formula	method	remark	rate per path of descending the step by a hop (25 °C) [s⁻¹]	rate per path of descending the step by a hop (100 °C) [s⁻¹]	rate per path of descending the step by a hop (250 °C) [s⁻¹]	rate per path of descending the step by a hop (400 °C) [s⁻¹]
one adsorbed molybdenum atom at a step with a triangular microfacet (B type) on the (0001) surface of osmium	transition-state theory on RPBE with r²SCAN+rVV10's prefactor	the same calculation in r2SCAN+rVV10 missed its lab check on barriers	13	2600	1.1e+06	3.1e+07
Sb adatom at a close-packed Au(100) step	transition-state theory on PBEsol with r²SCAN+rVV10's prefactor	the same calculation in r2SCAN+rVV10 missed its lab check on barriers	9.8e-09	0.00012	5.6	2200
single Sb adatom at a square-microfacet (A-type) step on the Re(0001) surface	transition-state theory on r²SCAN+rVV10	this method missed its lab check on barriers	1.5e+06	2.6e+07	6.5e+08	3.9e+09
a single Al adatom at a close-packed step of Ir(100)	transition-state theory on r²SCAN+rVV10	this method missed its lab check on barriers	3.5e-12	2.7e-07	0.11	130
Sb adatom at a close-packed Al(100) step	transition-state theory on PBEsol with r²SCAN+rVV10's prefactor	the same calculation in r2SCAN+rVV10 missed its lab check on barriers	0.0012	1.3	3700	310000
Hf adatom at a close-packed Pt(100) step	transition-state theory on PBEsol with r²SCAN+rVV10's prefactor	the same calculation in r2SCAN+rVV10 missed its lab check on barriers; the adatom is metastable, as it's lower once it enters or rearranges the surface	2.5e-21	1e-14	3.7e-07	0.0057
one adsorbed magnesium atom at a step with a triangular microfacet (B type) on the (111) surface of rhodium	transition-state theory on PBEsol	the same calculation in r2SCAN+rVV10 missed its lab check on barriers	140	17000	3.8e+06	7.7e+07
Pt adatom at a close-packed Ta(110) step	transition-state theory on RPBE with PBEsol's prefactor	the same calculation in r2SCAN+rVV10 missed its lab check on barriers	6.1e-05	0.11	620	72000
single In adatom at a square-microfacet (A-type) step on the Hf(0001) surface	transition-state theory on r²SCAN+rVV10 with PBEsol's prefactor	this method missed its lab check on barriers; the slab's magnetism may be an artefact	0.042	23	31000	1.7e+06